compound, space group, theory, result
Mg₃Cd₃SSe₅, "P3m1, No. 156", M06-SX, cell volume per atom 26.7 Å³ per atom
PbMg₆O₈, "Fm3̄m, No. 225", vdW-DF-cx, E_f -2.53 eV per atom